crystal; symmetry; theory; formation energy from the elements [eV per atom]
Ca4PBiO; I4mm; GGA-PBEsol; -1.6
CaIr2SiSn; I4mm; r²SCAN; -0.7